DFT results

SevenNet-l3i5 (machine-learned potential) predicts that Mg4 O1 Sb2 (I4/mmm) (remark: without LO-TO splitting) has an ω<sub>max</sub>(Γ) of 494 cm^-1.